{"formula": "S substituting for Mo at the metastable form of the coincidence interface of tetragonal MoSi2(110) with O-terminated α-quartz SiO2(0001)", "case": "lowest-energy site, one solute atom per 1.59 nm², 9:7 surface unit cell match, twist angle 19°, SiO2 strain 4.4% and 4%", "xc": "DFT-r2SCAN", "remark": "an idealized interface, with no sites tried inside the SiO2; the partner has distorted; the clean interface may be only metastable; the host has moments that may be an artifact", "closest S-Si separation at the solute atom [angstrom]": 2.12, "closest S-Mo separation at the solute atom [angstrom]": 2.63, "Bader charge on the S solute atom [e]": -1.20, "sulfur solute atomic volume from Voronoi analysis [Å³]": 20.4}
{"formula": "aniline adsorbed on fluorinated β-Ga2O3(010), with 2.9 terminal F and 8.7 bridging F per nm²", "case": "0.73 intact molecules per nm²", "xc": "rev-vdW-DF2//r2SCAN+rVV10", "remark": "not checked against measurements; the surface is metastable, as it has a lower form; a bond of the surface opens", "binding energy to the surface (negative if bound) [eV]": -2.02}
{"formula": "dissociation of adsorbed 1,3-cyclohexadiene into adsorbed cyclo[CH2CHCHCHCHCH] and adsorbed H on W(110)", "case": "chd: 1,3-cyclohexadiene", "xc": "rev-vdW-DF2", "remark": "not checked against measurements", "reaction energy with each species adsorbed separately [eV]": -0.61}
{"formula": "gaseous BiMe", "case": "name: methylbismuth", "xc": "ωB97X-D3(BJ)", "zero-point energy [eV]": 0.960, "minimum harmonic frequency ω_min [1/cm]": 499, "highest normal-mode frequency (harmonic) [1/cm]": 3170}
{"formula": "amorphous multicomponent oxide with In, Ga and Zn cations in a mole ratio of 1:2:1", "case": "O atom (bonded to 3 Ga at 1.82 to 2.00 Å), quenched, defect-free, sample ID 3", "xc": "LAK on r2SCAN geometries", "remark": "such values missed their lab check; a learned potential made the glass", "¹⁷O quadrupole coupling C_Q (eQV_zz/h) [MHz]": 5.15}
{"formula": "isolated neutral Zn–Re diatomic system", "case": "lowest-energy state found, zero impact parameter, as a function of c.m. collision energy", "xc": "scalar-relativistic PBE0", "remark": "not checked against measurements", "minimum internuclear distance at a collision energy of 300 eV [angstrom]": 0.875, "minimum internuclear distance at a collision energy of 1000 eV [angstrom]": 0.657, "minimum internuclear distance at a collision energy of 3000 eV [angstrom]": 0.4825}
{"formula": "hydroxyl-covered (0001) face of alpha-Al2O3 bearing 15.3 bridged OH groups per square nanometre", "case": "C atom (in a molecule with no bond to the surface; bonded to 3 F and C; one of 2 alike) of intact adsorbed hexafluoroacetylacetone (enol), adsorption density 0.73 nm⁻²", "xc": "HSE06 ΔSCF on r2SCAN+rVV10 geometries", "remark": "not checked against measurements; at best metastable, as a reacted form is lower; less sure, as electrons probably drifted into a level that the hole pulls down", "C 1s CLS (reference: C in gas-phase Hhfac, bonded to 3 F and C, heavy-neighbour distances 1.32, 1.34, 1.35, 1.54 Å) [eV]": -1.00}
{"formula": "LaGa6", "sg": "P4/nbm", "case": "DFT-r2SCAN optimised crystal structure", "xc": "r2SCAN with spin–orbit coupling", "mean Fermi velocity vF [×10⁵ m/s]": 9.15}
{"formula": "wurtzite GaN", "sg": "P63mc", "case": "N on Ga's site, charge +1, spin 1/2, about C3v symmetry, nucleus: N with 3 N at 1.45 Å, part of the defect and with the most spin", "xc": "r2SCAN on HSE06 geometries", "remark": "in a test radical the isotropic part was over 25% off the all-electron value", "isotropic hyperfine parameter A_iso of ¹⁴N [MHz]": 114, "b(¹⁴N) in A∥ = a + 2b [MHz]": 28.1}
{"formula": "bare C54-TiSi2(001)", "case": "reaction MoO2Br2 → MoOBr2* + O*, 1.57 nm² cell", "xc": "RPBE//r2SCAN+rVV10", "remark": "not checked against measurements; other bonds change too; the slab has a lower form", "energy of the adsorbed products relative to the separated reactants [eV]": -3.59}
{"formula": "Ge (germanium)", "case": "substitutional Bi (BiGe), N_defect = 1e20 cm^-3, charge state +1, free-carrier scattering omitted", "xc": "PBEsol (partly with r2SCAN force constants) + T-matrix and Boltzmann transport", "remark": "the same calculation in r2SCAN missed its lab check on dopants that give free carriers; the host's gap nearly or wholly closes in this functional", "average phonon-defect relaxation rate 1/τ at 0.5 THz, mass mismatch only [ns⁻¹]": 0.055, "average phonon-defect relaxation rate 1/τ at 1 THz, mass mismatch only [ns⁻¹]": 1.5, "average phonon-defect relaxation rate 1/τ at 1.5 THz, mass mismatch only [ns⁻¹]": 47, "average phonon-defect relaxation rate 1/τ at 2 THz, mass mismatch only [ns⁻¹]": 43, "average phonon-defect relaxation rate 1/τ at 3 THz, mass mismatch only [ns⁻¹]": 22, "average phonon-defect relaxation rate 1/τ at 4 THz, mass mismatch only [ns⁻¹]": 18}
{"formula": "t-phase HfO2 (space group P42/nmc) with 6.25 cation% Ce", "case": "film constrained in plane to the (111) net of the polar phase, biaxially strained by -1%, own lowest-energy orientation, alloy modeled by one Hf30Ce2O64 SQS", "xc": "r2SCAN+rVV10", "remark": "the tetragonal cell is distorted, and is tetragonal only on average", "ECN of Ce": 6.8, "mean bond length around Ce [angstrom]": 2.269, "ECN of Hf": 6.2, "mean bond length around Hf [angstrom]": 2.116, "ECN of O": 3.2, "mean bond length around O [angstrom]": 2.126}
{"formula": "CH3NH2 adsorbed on Si-terminated tetragonal WSi2(112)", "xc": "r2SCAN+rVV10//rev-vdW-DF2", "remark": "the same calculation in rev-vdW-DF2 missed its lab check", "ΔE_ads (negative for stable adsorption) [eV]": -1.46, "formation energy relative to CH4(g), NH3(g) and H2(g) [eV]": -0.31}
{"formula": "β-silicon nitride", "case": "Os-on-Si substitution (OsSi), total magnetic moment 1 μB for q = -3 and 2 μB for q = -4", "xc": "DFT-r2SCAN", "remark": "one charge is never the lowest (negative U); the spin is unsure; an unsure charge correction", "mass-weighted lattice relaxation ΔQ between the -3 and -4 charge states [amu^½ Å]": 1.91, "peak atomic displacement for the -3/-4 charge-state pair [angstrom]": 0.25}
{"formula": "Mo(110) with one atom added on the surface", "case": "reaction Mo* + 3 Hacac(g) → Mo(acac)3(g) + 1.5 H2(g) at the added Mo atom (originally bonded to 4 Mo), 1.75 nm^2 surface supercell", "xc": "r2SCAN+rVV10", "remark": "not checked against measurements", "overall ΔE per removed atom [eV]": -1.86}
{"formula": "gaseous Me2SO", "case": "name: dimethyl sulfoxide", "xc": "r2SCAN-D4//ωB97X-D3(BJ)", "remark": "this method's mean absolute error is over its lab check's limit", "vertical IP [eV]": 8.83}